MgNiCo3O8 in R-3m | r2SCAN+U | shortest Co–O bond length: 1.87 angstrom | shortest Ni–O bond length: 2.03 angstrom | shortest Mg–O bond length: 2.09 angstrom
C15H9NO2 in P-1 | r2SCAN+rVV10 | electron density-of-states effective mass: 5.7 m₀ | effective density of states in the conduction band at 300 K: 3.4e+20 cm⁻³ | energy difference between the first and second conduction bands: 0.04 eV | hole effective mass mh*: 6.5 m₀ | mdh*: 6.3 m₀ | hole effective density of states (Nv) at 300 K: 4e+20 cm⁻³
C10H10N2O2 in P2_1/c | r2SCAN+rVV10 | b-axis electron effective mass: 4.7 m₀ | electron mass parallel to the c-axis: 6.2 m₀
Sc2ZrTe4 in C2/m | r2SCAN+rVV10 | average Bader volume of Sc: 12.0 Å^3 | average Bader volume of Zr: 16.5 Å^3 | average Bader volume of Te: 39.2 Å^3
Si(CN2)2 in Pn-3m | r2SCAN meta-GGA | Vzz at the Si nucleus: 0.00 ×10²¹ V/m² | Vzz at the C nucleus: -3.18 ×10²¹ V/m² | C-site field-gradient asymmetry parameter: 0.00 | Vzz at the N nucleus: 4.30 ×10²¹ V/m² | N-site field-gradient asymmetry parameter: 0.00 | N quadrupolar coupling magnitude: 2.12 MHz
Mg6ZrBi in Amm2 | r2SCAN meta-GGA | stiffness matrix element C11: 82.5 GPa | stiffness matrix element C12: 45.9 GPa | stiffness matrix element C13: 26.8 GPa | stiffness matrix element C22: 58.5 GPa | stiffness matrix element C23: 38.3 GPa | stiffness matrix element C33: 76.3 GPa
Na2MnTi2Se6 in C2/m | r2SCAN meta-GGA | shortest Ti–Se bond length: 2.57 angstrom | shortest Mn–Se bond length: 2.66 angstrom | shortest Na–Se bond length: 2.95 angstrom
Zr2AsN in P6_3/mmc | r2SCAN meta-GGA | shortest Zr–N bond length: 2.33 angstrom | shortest Zr–As bond length: 2.73 angstrom
LiCrO3F in C2/m | r2SCAN meta-GGA | mdh*: 11 m₀ | hole effective density of states (Nv) at 300 K: 9.4e+20 cm⁻³ | energy offset between the first and second valence bands: 0.11 eV
LiAuCm4O8 in Cmmm | r2SCAN meta-GGA | ΔHf: -2.81 eV atom⁻¹
Mg5Au6Al in Immm | r2SCAN meta-GGA | ρλ along the worst axis: 12.1 ×10⁻¹⁶ Ω m²
Ca5MgBr12 in C2/m | r2SCAN+rVV10 | electron band mass: 1.20 m₀